Calculated properties

[r²SCAN] amorphous In-Zn oxide (In:Zn = 1:2), O atom (bonded to 3 In and 1 Zn; 3.51 Å from the defect) at interstitial H (charge -1; as a hydroxyl; nearest metals Zn at 2.4 Å, Zn at 2.5 Å, In at 2.6 Å, In at 2.6 Å and In at 2.8 Å) (remark: not checked against measurements; a learned potential made the glass; it may ionize in a larger cell; metals trap two of the electrons, and in HSE06 such forms are almost never as stable as charge +1; includes a lasting rearrangement of the glass; without the cell's charged background, about 0.2 eV higher per unit of positive charge; with the core hole its sign may differ): ΔE_B(O 1s, initial state) with respect to the pristine-film O average = -0.40 eV, change in the atom's initial-state O 1s binding energy on introducing the defect = -0.34 eV
[HSE06 on r2SCAN geometries] amorphous In-Ga-Zn-O (In:Ga:Zn = 1:3:2), Zn atom (bonded to 5 O; to 4 O without the defect; 3.33 Å from the defect) at an O vacancy (charge 0; the missing O was bonded to 3 Ga; nearest metals Ga at 1.4 Å, Ga at 1.6 Å, Ga at 3.3 Å, Zn at 3.3 Å and Zn at 3.3 Å) (remark: such values missed their lab check; a learned potential made the glass): C_Q(⁶⁷Zn) = 28.1 MHz
[rev-vdW-DF2] CHCHCHCHCCH(ads) → CHCCHCHCCH(ads) + H(ads) on the Mo(111) surface (remark: not checked against measurements): Δ_rE for separately adsorbed species = -1.06 eV
[r2SCAN ΔSCF] amorphous InGaZnO4 with a low mass density of 4.75 g cm⁻³, Zn atom (neighbours O at 1.93, 1.97, 2.03 and 2.05 Å; nearest metal Zn at 2.99 Å), defect-free, melt-quenched sample 1 (remark: not checked against measurements; a learned potential made the glass): Zn 2p core-level shift (CLS) from the mean Zn binding energy in the pristine film = -0.53 eV
[scalar-relativistic MP2] isolated neutral Ir–Tl diatomic system, lowest-energy electronic solution found, head-on encounter, energy as E_CM (remark: not checked against measurements; lacks spin-orbit coupling, which matters here; less sure, as one determinant describes the pair poorly): closest-approach distance at 1 eV = 2.010 Å, closest-approach distance at 3 eV = 1.920 Å, closest-approach distance at 10 eV = 1.762 Å
[HSE06-D3(BJ)//r2SCAN+rVV10] hydroxylated wurtzite ZnO(0001), OH_br density = 5.6 nm⁻² (br = bridging), reaction OH* + MeSO3H → O3SMe* + H2O (surface group's replacement), 1.08 nm² supercell (remark: not checked against measurements; the polar slab has an unscreened field; the product isn't quite the equation's): reaction energy from separated reactants to separated products = -1.87 eV, pre-desorption reaction energy, from separated reactants to adsorbed products = -3.08 eV, energy cost of desorbing the gaseous product from the surface = 1.20 eV
[r2SCAN+rVV10 with PBEsol's Born charges and ε∞] TiO2 in the rutile structure, (101) epi layer, fully strained to MoO2, sp. gr. P1, ideal rutile a, b, c axes, single domain at 0 K, fixed-strain boundary conditions (remark: this method missed its lab check; undoped rutile TiO2 comes out much too soft): orientationally averaged static dielectric constant = 133, total (electronic + ionic) out-of-plane dielectric constant = 124, static dielectric tensor component ε_aa = 96.4, static relative permittivity along the b axis = 113, static permittivity ε_c = 189
[PBE0-D4//rev-vdW-DF2] solid Sc(hfac)3, hypothetical P-3 molecular crystal with 6 formula units in the primitive cell, packing taken from the Mo analog (remark: the same calculation in rev-vdW-DF2 missed its lab check on differences between like compounds): static sublimation energy without vibrational contributions = 111.7 kJ mol⁻¹, ΔH_subl at T = 298 K = 106.1 kJ mol⁻¹, D4 dispersion correction to the static sublimation energy = 135.4 kJ mol⁻¹
[HSE06] wurtzite GaN in P6_3mc, #186, pair made of a N interstitial and an Al-on-Ga substitution, charge +1, spin 1, about Cs symmetry, nucleus: Ga with 4 N at 1.90 to 1.98 Å, 2.68 Å from the atom with the most spin (remark: the isotropic part lacks core polarization): ⁶⁹Ga principal hyperfine coupling constant (smallest in magnitude) = 32.9 MHz, intermediate-magnitude principal value of the ⁶⁹Ga hyperfine tensor = 33.2 MHz, ⁶⁹Ga A-tensor eigenvalue of largest magnitude = 66.2 MHz
[r2SCAN+rVV10] La dopant on the Hf site at the 180° (100) domain wall in orthorhombic Pca2_1 HfO2, tetragonal order retained and polar layers in registry across the DW, defect charge -1, site (0, 0, 0) of the nonpolar reference cell, 1 defect/51 Å² of DW, DW propagation by intra-tetrahedral O displacement (remark: not checked against measurements; the wall slides freely from some places; the fixed cell favours places midway through a step; depends on the cell's width; uncorrected for its images' field, which can attract the wall): highest overall energy barrier for domain-wall motion past the defect in the easier direction = 0.491 eV, overall migration barrier of the domain wall past the defect in the harder direction = 0.500 eV
[RPBE//rev-vdW-DF2] CCHCHCHCO(ads) → CCHCHCHC(ads) + O(ads) on the Ni(111) surface: E_TS − E_IS, with the adsorbed reactant as initial state = 0.69 eV
[B2GP-PLYP-D3(BJ)//ωB97X-D3(BJ)] gas-phase DEA channel VO(NH2)3 + e⁻ → VO(NH2)2⁻ + NH2 (remark: not checked against measurements): thermodynamic threshold energy at 0 K = 2.91 eV
[r2SCAN+rVV10] (-111) surface of monoclinic HfO2, bare at first, after ligand exchange of 1.5 O per nm² at a ratio of 2 F per O, 1.31 nm² supercell (remark: from a provisional projection): initial mean ICOHP of intact Hf–O backbonds, surface Hf later bonded to 1 added F = -4.35 eV, mean ICOHP of remaining hafnium–oxygen back bonds after the modification at surface Hf attached to 1 added F = -4.44 eV
[HSE06 on r2SCAN geometries] amorphous In-Ga-Zn-O (In:Ga:Zn = 5:1:6), In atom (bonded to 6 O; 3.15 Å from the defect) at interstitial H (charge -1; as H on metal; nearest metals In at 1.9 Å, Zn at 1.9 Å, Zn at 3.0 Å, In at 3.1 Å and In at 3.3 Å) (remark: such values missed their lab check, which had only other elements; a learned potential made the glass; usually not the lowest form at this charge): nuclear quadrupole interaction constant C_Q(¹¹⁵In) = -192 MHz
[r²SCAN] Σ37 (610)[001] symmetric tilt grain boundary in fcc Rh (remark: this method missed its lab check): specific grain boundary energy = 1.553 J m-2, areal excess volume = 0.30 Å
[r2SCAN+rVV10] T-phase (P42/nmc) HfO2 (101) film with 6 layers of metal ions and vacuum on both sides, Miller indices based on a 3.6 × 3.6 × 5.2 Å unit cell, unpassivated, 2 La_Hf + 1 V_O per 45 Å² cell, La in the surface cation layer (remark: this method missed its lab check; the doped film is only metastable; includes the doped film's leaving its phase with the dopants in the middle): La segregation energy with respect to the middle of the slab (negative values favour segregation) = -0.635 eV per La
[HSE06] zinc blende AlAs, Hf-on-Al substitution (remark: spin-orbit coupling matters here, and is left out; less sure for a partly filled d or f shell; this method missed its lab check): (+1/0) donor level above the valence band = 1.78 eV, (+1/0) donor level below the conduction band = 0.30 eV
[CCSD(T)//ωB97X-D3(BJ)] the gas-phase ion-pair formation e⁻ + SiF2(SH) → SiF(SH)⁺ + F⁻ + e⁻ (remark: not checked against measurements): thermodynamic threshold energy at 0 K = 10.69 eV
[ωB97M-V//ωB97X-D3(BJ)] gas-phase dissociation GeF(dmamp)⁻ (rearranged) → Ge(dmamp) + F⁻, dmamp: 1-dimethylamino-2-methyl-2-propoxo (remark: not checked against measurements; the ion is at best metastable; a dipole-bound anion wouldn't show in this basis): E_diss at 0 K = 2.26 eV
[RPBE//r2SCAN+rVV10] clean TiO2-terminated (001) surface of tetragonal SrTiO3, etch step *Ti + *OH + HF(g) → *Ti-F + H2O(g) (HF turning OH into H2O, with its F going to Ti; once the site has reacted with 1 HF), 1.21 nm² supercell (remark: not checked against measurements; no saddle was found; the barrier from the intact adsorbed state is unknown): overall barrier including desorption (largest rise from any state to a later one) = 0.00 eV
[optB88-vdW//rev-vdW-DF2] Zn–acac bond cleavage (Zn(acac)* → Zn* + acac*) on the Cu(111) facet, acac: acetylacetonate (remark: the same calculation in rev-vdW-DF2 missed its lab check): E_TS − E_IS, with the adsorbed reactant as initial state = 0.82 eV
[HSE06 on r2SCAN geometries] amorphous In-Ga-Zn-O (In:Ga:Zn = 3:2:1), In atom (bonded to 5 O; 3.48 Å from the defect) at an O vacancy (charge 0; the missing O was bonded to 2 In and 2 Ga; nearest metals In at 2.1 Å, In at 2.1 Å, Ga at 2.1 Å, Ga at 2.4 Å and In at 3.5 Å) (remark: such values missed their lab check, which had only other elements; a learned potential made the glass): nuclear quadrupole interaction constant C_Q(¹¹⁵In) = -100 MHz
[B3LYP-D4/C-PCM] third intermediate in the aqueous cleavage of the Si-O bond of SiF3-OPO(OH)2 (a cluster model of phosphosilicate glass) by HF, 3 further explicit waters, etchant at 1 mol/L, associative path; at this point: adduct: length of the Si–O bond to the leaving group = 2.011 Å
[RPBE] Cl-decorated (10-12)[1-210] symmetric tilt grain boundary in hcp Ru, areal solute density 1.46 atoms/nm² (remark: the same calculation in r2SCAN missed its lab check): segregation energy at the most stable site, relative to the most stable site in bulk Ru (negative = bound) = -0.91 eV